Computed values

| Formula | Symmetry | System | Functional | Remark | Result |
|---|---|---|---|---|---|
| AlN(0001), with three F for every four top Al atoms | - | surface Al atom (bonded to 3 N; 2.0 Å below the adsorbate-free surface's top heavy atom) beside intact adsorbed MoO2Cl2, coverage 1.00 per nm² | HSE06 ΔSCF on r²SCAN+rVV10 geometries | its lab check passed, but had no case like this; the slab has an unscreened polarization field; the slab's own field lowers the top's lines by roughly 0.55 eV against the substrate's; its calibration, in a metal, may not carry over; a bond of the surface opens | E_B(Al 2p3/2) (adsorbate-free surface E_vac = 0, calibrated to one experimental line) 80.83 eV |
| TiSi2 | Cmcm | Co on Si's site, the lowest of the inequivalent sites | RPBE on r²SCAN geometries | not checked against measurements | heat of solution of cobalt (references: bulk Co and bulk Si) -0.23 eV |